Crystal, Space group, System, Functional, Remark, Result
SiH2(ads) → SiH(ads) + H(ads) on Si-terminated Mo5Si3(110), -, -, harmonic transition-state theory on r²SCAN+rVV10//rev-vdW-DF2, the same calculation in rev-vdW-DF2 missed its lab check on barriers, "log10(kf/s⁻¹) at 200 °C 10.9; log10(kf/s⁻¹) at 300 °C 11.2; log10(kf/s⁻¹) at 400 °C 11.4; log10 kb (s⁻¹ per site, unit coverages) at 300 °C 8.0"
reactant complex (RC) of H2O + Si(O)(OSiH3)2 → Si(OH)2(OSiH3)2 (gas phase), -, "singlet; second reactant: a molecular model of a silanone, which is an Si=O; surface modeled: silica", PW6B95-D3(BJ)//ωB97X-D3(BJ), not checked against measurements, enthalpy relative to the separated reactants at 298 K -84.3 kJ/mol
amorphous In-Ga-Zn oxide (In:Ga:Zn = 10:1:1), -, "O atom (of a hydroxyl; neighbours In at 2.13 Å (which has 6 O), In at 2.25 Å (6 O), In at 2.34 Å (6 O); H at 1.008 Å; 1.01 Å from the defect) at interstitial H (charge +1; as a hydroxyl; nearest metals Zn at 2.2 Å, In at 2.6 Å, In at 2.7 Å, In at 2.8 Å and In at 2.9 Å)", HSE06 ΔSCF on r²SCAN geometries, "a learned potential made the glass; without the cell's charged background, about 0.2 eV higher per unit of positive charge", O 1s BE shift vs. mean O BE of the defect-free film 1.49 eV
CoCp(CO)2 adsorbed on bare bixbyite Y2O3(111), -, "coverage 0.52 per nm², intact", r²SCAN+rVV10, -, "q_ads (Bader, net) -0.30 e; change in vacuum level on adsorption 0.18 eV"
"trimethyl(pyrrolidino)silane adsorbed on hydroxylated anatase TiO2(001), with 4.7 terminal OH per nm²", -, "coverage 0.78 per nm², intact", ωB97M-V//r²SCAN+rVV10, "not checked against measurements; the real surface's reconstruction is left out; at best metastable, as a reacted form is lower in r2SCAN+rVV10", "E_slab+ads − E_slab − E_ads,free -1.10 eV"
rhombohedral YOF, R-3m, "interstitial Ru, with the pure elements as reservoirs", r²SCAN with HSE06 band edges, a lower state may be missing; not checked against measurements, formation energy with the Fermi level at midgap 4.87 eV; most stable charge state with the Fermi level at midgap 2 e
beta-Si3N4, -, "Cr at the Si position (Cr_Si), charge 0, spin 1, about Cs symmetry, nucleus: Si with 4 N at 1.73 to 1.74 Å, 3.12 Å from the atom with the most spin, mean of 2 alike", DD-PBE0 on HSE06 geometries, -, Voronoi spin population of the atom 0.007 electrons
low-density non-crystalline InGaZnO4 (mass density 4.75 g/cm³), -, "O atom (neighbours Ga at 1.84 Å (which has 4 O), Ga at 1.89 Å (4 O), In at 2.31 Å (4 O); 3.07 Å from the defect) at an O vacancy (charge +1; the missing O was bonded to 2 In, 1 Ga and 1 Zn; nearest metals Ga at 1.9 Å, Zn at 2.4 Å, In at 2.7 Å, In at 2.8 Å and Zn at 3.4 Å)", HSE06 on r²SCAN geometries, not checked against measurements; a learned potential made the glass; this form is never the stable one in HSE06, isotropic hyperfine interaction constant of the ¹⁷O nucleus -64.0 MHz; principal ¹⁷O hyperfine coupling constant of smallest magnitude -48.6 MHz; intermediate-magnitude principal component of the oxygen-17 hyperfine interaction -48.9 MHz; ¹⁷O hyperfine principal value (largest in magnitude) -94.5 MHz